First-principles data

compound; space group; case; functional; remark; result
Te3Se3; R3; (10-11) surface; r2SCAN+rVV10; may be polar; surface energy 0.27 J/m2
Sc3Mg10N2; R-3m; -; DFT (r2SCAN); -; bulk modulus 56 GPa